TiN (100), bare, reaction [C7H8N]* + MoCl5 → Cl* + [C7H8N]MoCl4* at a full inhibitor layer of p-toluidine (bound by toluidine → C7H8N* + ½ H2; 5.6 per nm²), less one molecule per cell,, cell footprint 1.78 nm², gas pressure set to 10 Pa / transition-state theory on rev-vdW-DF2//r2SCAN+rVV10 (remark: not checked against measurements; each molecule is taken to wait as the bound ion; from a constrained structure, not a true saddle; in the adsorbed product the ligand only bridges to the surface; the top may be a constrained point on the way into the layer; the top of the way in, as none of the reaction's own was located; with estimated vibrations) / log10 of the reverse rate constant in s⁻¹ at 400 °C: 1.6
bare Mo(110), reaction MoF6 → MoF4* + F* + F* at a full inhibitor layer of butanal (bound by butanal → C4H7O* + ½ H2; 5.9 per nm²), less one molecule per cell,, 1.54 nm² cell, gas at 10 Pa / transition-state theory on rev-vdW-DF2//r2SCAN+rVV10 (remark: not checked against measurements; from a constrained structure, not a true saddle; the inhibitors move aside, over an unknown barrier; the rate leaves out the wait in a deeper state, so may be far too fast; the top may be a constrained point on the way into the layer; with estimated vibrations) / log10 of the reverse rate constant in s⁻¹ at 400 °C: 2.0 / log10 of the reactive sticking coefficient at 400 °C: -1.0
F-terminated amorphous HfO2 (6.7 F nm⁻²), reaction [C2H6N]* + MoO2Cl2 → Cl* + [C2H6N]MoO2Cl at a full inhibitor layer of (dimethylamino)trimethylsilane (bound by SiMe3(NMe2) + F* → C2H6N* + SiC3H9F; 2.5 per nm²), less one molecule per cell,, 1.19 nm² supercell / HSE06-D3(BJ)//r2SCAN+rVV10 (remark: not checked against measurements; one patch of a glass that a learned potential made; the slab has a lower form) / energy of the transition state with respect to the separated reactants: 0.71 eV / activation energy from the adsorbed state: 2.20 eV
amorphous Si3N4 with 4.3 NH2 and 4.3 NH per 100 Å² of surface, tricarbonyl(trimethylenemethane)ruthenium adsorbed on a full inhibitor layer of phenol (bound by phenol → C6H5O* + H*; 1.7 per nm²), less one molecule per cell,, cell footprint 1.16 nm², gas pressure set to 10 Pa / transition-state theory on HSE06-D3(BJ)//r2SCAN+rVV10 (remark: not checked against measurements; one patch of a glass that a learned potential made; the slab has a lower form; with estimated vibrations) / common logarithm of the fraction of sites occupied by the intact molecule at equilibrium at 250 °C, disregarding reactions: -6.4
pristine Cu(111), reaction NiCp2 → C10H9Ni* + H* (by C-H scission; NiCp2 = bis(cyclopentadienyl)nickel) at a full inhibitor layer of aniline (bound by aniline → C6H6N* + ½ H2; 5.4 per nm²), 1.48 nm² supercell / r2SCAN+rVV10 (remark: not checked against measurements; a surface atom is drawn up, over an unknown barrier; from a constrained structure, not a true saddle; its electronic state is in doubt) / energy of the transition state with respect to the separated reactants: 2.63 eV / activation energy from the adsorbed state: 3.04 eV / shift of the transition-state energy by the inhibitor, inhibited less uninhibited surface, each at its best site: 2.62 eV
pristine Ru(0001), reaction Ru(acac)3 → Ru(acac)2* + acac* (Ru(acac)3 = tris(acetylacetonato)ruthenium) at a full inhibitor layer of bis(dimethylamino)dimethylsilane (bound by SiMe2(NMe2)2 → SiC6H17N2* + ½ H2; 1.9 per nm²), less one molecule per cell,, 1.57 nm² supercell / optB88-vdW//r2SCAN+rVV10 (remark: not checked against measurements; the top may be a constrained point on the way into the layer) / energy of the transition state with respect to the separated reactants: 0.27 eV / shift of the transition-state energy by the inhibitor, inhibited less uninhibited surface, each at its best site: 3.18 eV
amorphous Al2O3 with 7.2×10¹⁴ OH/cm², Mo(CO)6 adsorbed on a full inhibitor layer of trimethoxy(phenyl)silane (bound by SiPh(OMe)3 + H* → SiC8H11O2* + CH4O; 1.8 per nm²), less one molecule per cell,, 1.11 nm² supercell / transition-state theory on r2SCAN+rVV10 (remark: not checked against measurements; one patch of a glass that a learned potential made; the slab has a lower form; with estimated vibrations) / Arrhenius E_a for molecular desorption at 250 °C: 0.75 eV / lg(A/s⁻¹) for desorption of the undissociated molecule, T = 250 °C: 17.4 / log10(k_des/s⁻¹) for molecular desorption at 150 °C: 8.4 / log10(k_des/s⁻¹) for molecular desorption at 250 °C: 10.1 / log10(k_des/s⁻¹) for molecular desorption at 350 °C: 11.3
SiOCH model surface of methylated a-SiO2 (2.8 Si-CH3/nm², 1.4 OH/nm²), reaction O-H* + Ru(acac)2(CO)2 → O-Ru(acac)(CO)2* + Hacac (Ru(acac)2(CO)2 = bis(acetylacetonato)dicarbonylruthenium) at a full inhibitor layer of (dimethylamino)trimethylsilane (bound by SiMe3(NMe2) + H* → SiC3H9* + C2H7N; 0.7 per nm²), 1.45 nm² supercell / ωB97M-V//r2SCAN+rVV10 (remark: not checked against measurements; from a constrained structure, not a true saddle; one patch of a glass that a learned potential made; the slab may have a lower form; the top may be a constrained point on the way into the layer) / energy of the transition state with respect to the separated reactants: 0.60 eV / shift of the transition-state energy by the inhibitor, inhibited less uninhibited surface, each at its best site: 0.41 eV
pristine Rh(111), HfCl4 adsorbed on a full inhibitor layer of aniline (bound by aniline → C6H6N* + ½ H2; 3.0 per nm²), cell footprint 0.99 nm², gas pressure set to 10 Pa / transition-state theory on optB88-vdW//r2SCAN+rVV10 (remark: not checked against measurements; its electronic state is in doubt; r2SCAN+rVV10's magnetism here may be an artefact; with estimated vibrations) / common logarithm of the fraction of sites occupied by the intact molecule at equilibrium at 250 °C, disregarding reactions: -2.0
disordered RuO2 layer on Ru(0001), with 3.8 OH per nm² (a model of ruthenium's native oxide), reaction Ru(EtCp)2 → C14H17Ru* + H* (by C-H scission; Ru(EtCp)2 = bis(ethylcyclopentadienyl)ruthenium) at a full inhibitor layer of acetic acid (bound by AcOH + OH* → C2H3O2* + H2O; 3.8 per nm²), 1.57 nm² supercell / r2SCAN+rVV10 (remark: an unconfirmed saddle; one patch of a glass that a learned potential made) / H–O distance of the forming or breaking bond in the activated complex: 1.04 angstrom / C–H distance of the forming or breaking bond in the activated complex: 1.73 angstrom / C–Ru distance of the forming or breaking bond in the activated complex: 4.74 angstrom
amorphous Ta2O5 with 4.7 OH per nm², carrying the product of O-H* + MoOF4 → O-MoOF3* + HF, H2 adsorbed, cell footprint 1.27 nm², gas pressure set to 10 Pa / transition-state theory on rev-vdW-DF2//r2SCAN+rVV10 (remark: not checked against measurements; one patch of a glass that a learned potential made; the precursor's own reaction is doubtful; the slab has a lower form) / common logarithm of the fraction of sites occupied by the intact molecule at equilibrium at 250 °C, disregarding reactions: -7.1
native oxide of molybdenum, modeled as amorphous MoO3 with 4.1 OH per nm², reaction O-H* + MoCl5 → O-MoCl4* + HCl at a full inhibitor layer of bis(dimethylamino)dimethylsilane (bound by SiMe2(NMe2)2 + H* → SiC4H12N* + C2H7N; 2.0 per nm²), less one molecule per cell,, cell footprint 1.46 nm², gas pressure set to 10 Pa / transition-state theory on r2SCAN+rVV10 (remark: not checked against measurements; from a constrained structure, not a true saddle; one patch of a glass that a learned potential made; the reference layer relaxed to a lower form; the top may be a constrained point on the way into the layer; with estimated vibrations) / log10 of net reaction events per site per second at 250 °C, disregarding competing reactions: 4.1 / log10 of net reaction events per site per second at 400 °C, disregarding competing reactions: 4.1 / log10 of net reaction events per site per second at 550 °C, disregarding competing reactions: 4.0
clean (010) surface of orthorhombic NiSi (Pnma, b < a and b < c), tetrakis(dimethylamido)hafnium adsorbed on a full inhibitor layer of butanethiol (bound by BuSH → C4H9S* + H*; 4.4 per nm²), cell footprint 1.13 nm², gas pressure set to 10 Pa / transition-state theory on rev-vdW-DF2//r2SCAN+rVV10 (remark: not checked against measurements; crowded by its periodic images; the slab has a lower form; with estimated vibrations) / common logarithm of the fraction of sites occupied by the intact molecule at equilibrium at 250 °C, disregarding reactions: -9.5
Si0.5Ge0.5(100)-(2×1), with one H on each dimer atom, reaction Ge-H* + B2H6 → Ge-B2H5* + H2, 1.22 nm² cell / ωB97M-V//r2SCAN+rVV10 with a CCSD(T) cluster correction (remark: not checked against measurements; one random arrangement of the alloy; other bonds change too) / energy of the adsorbed products relative to the separated reactants: -0.08 eV / reaction energy to the fully separated products, referenced to the separated reactants: -0.02 eV / desorption energy E_des of the gas-phase product: 0.06 eV
bare W(110), triisobutylaluminium adsorbed, 1.48 nm² cell / r2SCAN+rVV10 / d(Al_ads–W_surf), shortest: 2.71 angstrom
hexagonal-phase La2O3(0001) hydroxylated to 10.0 OH groups/nm², reaction Ru(tmm)(CO)3 → RuC7H6O3* (in which the surface's O-H bond parts; Ru(tmm)(CO)3 = tricarbonyl(trimethylenemethane)ruthenium) at a full inhibitor layer of butanethiol (bound by BuSH + OH* → C4H9S* + H2O; 5.8 per nm²), less one molecule per cell,, 1.20 nm² supercell / HSE06-D3(BJ)//r2SCAN+rVV10 (remark: not checked against measurements; other bonds change too; the slab has a lower form; the surface has many forms, and lower ones may exist) / energy of the adsorbed products relative to the separated reactants: 1.57 eV